Calculated properties

compound, symmetry, system, functional, remark, result
monoclinic HfO2, P21/c, "carbon–calcium defect pair (C_O–Ca_Hf), charge -1, spin 1/2, on the O site with 3 Hf at a mean 2.08 Å, about C1 symmetry, nucleus: C with 1 O at 1.47 Å and 2 Hf at 2.14 to 2.22 Å, part of the defect and with the most spin", r²SCAN on HSE06 geometries, in a test radical the isotropic part was over 25% off the all-electron value, ¹³C isotropic hyperfine parameter a_iso 150 MHz; anisotropic ¹³C HFC A_aniso (A∥ = A_iso + 2A_aniso) 66.0 MHz
"hydroxylated α-cristobalite SiO2(101) (single silanols, 4.9 OH/nm²)", -, "band of the C-O stretch of CO bonded to Ru (the higher in wavenumber of 2 such; one mode per cell) at the reacting site before the step O-Ru(C5H5)(CO)2* + H2O → O-Ru(OH)(CO)2* + CpH (earlier: RuCpEt(CO)2 binds at O-H and loses Et as C2H6), 1.6 nm² cell", GGA-PBEsol, -, d_avg of the bonds involved in the stretching mode 1.155 angstrom
process Si(CH3)2(OSiH3)(CH2CH2CF3) + HF → SiF(CH3)2(CH2CH2CF3) + SiH3(OH) in the aqueous phase, -, "undissociated molecules at 1 mol/L in pure water, no explicit solvent", ωB97M-V/SMD//B3LYP-D4, checked against only a few measurements; the continuum hydrates HF too weakly, ΔrG(25 °C) -33.1 kJ/mol; electronic reaction energy -28.2 kJ/mol
hexagonal CW, P-6m2, "platinum diffusion via vacancies, on W's site, paired with a vacancy of W, rich limits set by the pure elements or spontaneous vacancies, ignoring other compounds", optB86b-vdW on r²SCAN geometries, the same calculation in r2SCAN missed its lab check; diffusion in real samples may be far faster, "Ea for diffusion, equilibrium cv, W-rich 9.70 eV; Ea for diffusion, equilibrium cv, C-rich 9.21 eV"
the reaction cyclo[C(CH2CH3)(SiCl2)CHCHCHCH]* → (EtCp)* + SiCl2* on Co/Si-terminated CoSi2(110), -, -, RPBE//rev-vdW-DF2, -, Ea from the adsorbed reactant 0.53 eV
amorphous InGaZnO4 with 6.9 OH/nm², -, "band of the O-H stretch of OH bonded to Ga (one mode per cell) at the reacting site before the step O-ZrCl3* + H2O → O-ZrCl2(OH)* + HCl (earlier: ZrCl4 binds at O-H and loses Cl as HCl), 1.2 nm² cell", r²SCAN+rVV10, "not checked against measurements; one small patch, and a learned potential made the glass; other bonds also changed, which the equation doesn't show", IR intensity per cell with the field normal to the surface 12 km/mol
the aqueous cleavage of the Si-Si bond of SiF3-SiH2SiH3 (a cluster model of silicon) by F⁻, -, "3 further explicit waters, etchant at 1 mol/L, associative path", PBE0-D3(BJ)/SMD//B3LYP-D4, this method missed its lab check, "G(first intermediate, adduct) − G(separated reactants) at 25 °C -22.4 kJ/mol; free energy of the second transition state (formation of the Si–O bond) relative to the isolated reactants at 25 °C 4.8 kJ/mol; free energy of intermediate 2 (an adduct) with respect to the isolated reactants at 25 °C -3.1 kJ/mol; ΔG_rel(TS3) vs. separated reactants, Si-Si dissociation, 25 °C 48.8 kJ/mol; ΔG(isolated reactants → IM3) at 25 °C (bond broken and new group on the center in IM3) 21.4 kJ/mol; Gibbs free energy of the fourth transition state (2 H transfers) relative to the separated reactants at 25 °C 21.5 kJ/mol"
"CH/RhAl(110) adsorption system (Al/Rh-terminated, 5.9 Al(CH3)/nm² preadsorbed)", -, 1.01 nm² cell, optB88-vdW//rev-vdW-DF2, the same calculation in rev-vdW-DF2 missed its lab check on clean surfaces; an adsorbed state may be short-lived, formation energy w.r.t. CH4(g) + H2(g) 2.53 eV; shift in adsorption energy vs. the clean surface (positive if weaker) 0.80 eV
wurtzite GaN with 16.7% Mg and 16.7% Ti on the cation sublattice, -, "(0001) film at +2% biaxial strain, one quasi-random Ga32Mg8Ti8N48 cell, uniform polarization reversal through the layered hexagonal structure", r²SCAN, not checked against measurements, "ferroelectric switching barrier 274.0 meV per formula unit; energy of the switched state referenced to the as-built state, dopants staying on the same sites 1.2 meV per formula unit; spontaneous polarisation along c, taken as half the switched charge 118.8 μC/cm2"
the reactant complex of the gas-phase protolysis In(CH3)3 + CH3C(O)OH → In(CH3C(O)O)(CH3)2 + CH4, -, singlet, PW6B95-D3(BJ)//ωB97X-D3(BJ), not checked against measurements, ΔH(298 K) relative to separated reactants -47.4 kJ/mol
MgZn7Se8, F-43m, "B on Zn's site, an ordered alloy, on the 24g site with 4 Se neighbours at a mean 2.46 Å", HSE, -, distance between B and its nearest neighbor Se in the +1 charge state 2.11 angstrom; boron displacement from the lattice site in the +1 charge state 0.01 angstrom
reaction HI* → H* + I* on Rh(111) precovered with 1.3 hfac per nm², -, "1.57 nm² cell, hfac: hexafluoroacetylacetonate", optB88-vdW//rev-vdW-DF2, not checked against measurements, reaction energy with each species adsorbed separately -1.74 eV